Computed values

Compound	Space group	Case	expt.	Method	Specific surface energy [J/m²]
Mn7Ni4Al5	P4mm	(001) facet	-	r²SCAN	1.80
TbReCo	P3m1	(10-12) facet	-	r²SCAN	1.89
MgAl2O4	R-3	(11-20) surface	MgAl2O4 (spinel, Fd-3m): mean surface energy 1.8 J/m² (surface enthalpy, average over faces, derived indirectly, oxide melt solution calorimetry)	r²SCAN	1.49
VWMo	P3m1	(01-12) facet	-	r²SCAN	3.43
Ba8Bi10O27	R-3	(01-12) facet	-	r²SCAN	0.35
Pd5Cd2In2	I4/mmm	(112) facet	-	r²SCAN	1.12
Hf2ZrTaB4	Pm	(001) surface	-	r²SCAN	2.15
HoScGa	Pnma	(102) facet	-	r²SCAN	1.30
Ti5Si4	Pnma	(120) facet	-	r²SCAN	2.12
Ge3P4	I-42m	(001) surface	-	r²SCAN	0.51
Hg2GeSe4	P-42m	(100) facet	-	r2SCAN+rVV10	0.35
ZnMnS2	P-4m2	(100) facet	-	r²SCAN	0.59
MgIn3N4	P-43m	(331) facet	-	r²SCAN	1.46
YB2C2	Pbam	(011) facet	-	r²SCAN	2.17
TaW3	Immm	(114) facet	-	r²SCAN	3.69
CsIn2SbAs	I4mm	(015) surface	-	r²SCAN	0.26